formula  space group  case  functional  remark  result
cubic BiTlF6  Fm-3m  uniaxial [001] strain of -1.2%  HLE17  doubtful  hole mass (harmonic mean over directions) 0.889 m_e
C8H6IN  P-1  -  LDA  -  hole mass (harmonic mean over directions) 1.919 m_e
β-Ga2Se3  Cc  +5.4% shear strain between [100] and [010]  r²SCAN  -  hole mass (harmonic mean over directions) 0.400 m_e; energy relative to the unstrained cell 5.910 meV/atom; shear stress 1.385 GPa
hexagonal RuN3O3I  P63mc  -  LDA  doubtful  hole mass (harmonic mean over directions) 3.668 m_e
orthorhombic Cs2MgClI3  Immm  -  mBJ  doubtful  hole mass (harmonic mean over directions) 7.916 m_e
1T-PtS2  P-3m1  (10-10) biaxial strain, ε = +1%  LMBJ  -  hole mass (harmonic mean over directions) 0.663 m_e
monoclinic Sn4H8N2S2  C2/c  -  r2SCAN+rVV10+SOC  -  hole mass (harmonic mean over directions) 2.428 m_e
triclinic C10H8ClN3  P-1  -  LDA  -  hole mass (harmonic mean over directions) 3.397 m_e
monoclinic InSiGe2C3N  Pm  cell parameters taken from GaSiGe2C3N  PBEsol  -  hole mass (harmonic mean over directions) 0.585 m_e
triclinic C7H5NO5  P-1  (001) biaxial strain, ε = +1.5%  r2SCAN+D3(BJ)  -  hole mass (harmonic mean over directions) 5.072 m_e
hexagonal BP  P63/mmc  (0001) biaxial strain, ε = +1.5%  r2SCAN+rVV10  -  hole mass (harmonic mean over directions) 0.380 m_e; energy relative to the unstrained cell 11.44 meV/atom; mean in-plane stress, positive in tension 6.846 GPa
tetragonal Na2TlPSe4  I-42m  -  r²SCAN  doubtful  hole mass (harmonic mean over directions) 1.610 m_e
hexagonal BaAl2O4  P6322  +2.4% axial strain along [0001] at fixed cross-section  r²SCAN  doubtful  hole mass (harmonic mean over directions) 2.080 m_e
tetragonal Li5PS  P4/mmm  -  PBEsol+D3(BJ)  -  hole mass (harmonic mean over directions) 0.413 m_e
ZrTi3Pd4In2Sb2  C2  -  r²SCAN  -  hole mass (harmonic mean over directions) 0.861 m_e
triclinic C4H12F4O2Te2Ge2  P-1  at p = 4.5 GPa  r2SCAN+rVV10+SOC  -  hole mass (harmonic mean over directions) 2.477 m_e
Mg3SnSe2Te2  R3m  -  r²SCAN  -  hole mass (harmonic mean over directions) 0.498 m_e
trigonal ordered Cd0.375Zn0.625S0.5Se0.5  P3m1  at p = 2 GPa  r²SCAN  -  hole mass (harmonic mean over directions) 0.439 m_e
rhombohedral YGaCO  R-3m  -  r²SCAN  -  hole mass (harmonic mean over directions) 0.292 m_e; shear modulus (Hill average) 101.3 GPa; Young's modulus (Hill average) 250.2 GPa; elastic constant C11 312.1 GPa; elastic constant C12 75.75 GPa
1T-SnSe2  P-3m1  +1.5% biaxial strain in the (10-10) plane, other dimensions held  r2SCAN+D3(BJ)  -  hole mass (harmonic mean over directions) 1.129 m_e; energy relative to the unstrained cell 2.711 meV/atom; mean in-plane stress, positive in tension 1.115 GPa
rhombohedral NaFeF6  R-3  -  HSE06  -  hole mass (harmonic mean over directions) 4.225 m_e; largest spin moment on one atom 2.758 μB
theta-Al2O3  -  uniaxial [100] strain of +2.4%  BEEF-vdW  -  hole mass (harmonic mean over directions) 4.462 m_e; energy relative to the unstrained cell 3.178 meV/atom; uniaxial stress, positive in tension 4.612 GPa
tetragonal NbNO5  P4/nmm  -  rSCAN  -  hole mass (harmonic mean over directions) 2.118 m_e
Ba5BiAsO2  Cm  -  PBEsol  doubtful  hole mass (harmonic mean over directions) 1.024 m_e